First-principles data

PBE gives PdPtF6(11-20) (R-3) (film thickness 5.3 Å) a surface energy of 0.56 J/m².
LDA predicts that Sb2S2Te (C2/m) has a highest zone-centre vibration of the computed cell of 253.7 cm⁻¹.